First-principles data

At the r²SCAN level, MoVC (P3m1) shows a formation energy per atom of -0.35 eV per atom.
According to r2SCAN with HSE06 band edges, Cl on O's site in Ti3W(PO4)6 (R3) (site 9b at 0.18 0.72 0.83) (remark: further charges may be stable) has an unpaired electron number in the q = +1 state of 0.00 and an unpaired electron number in the q = 0 state of 1.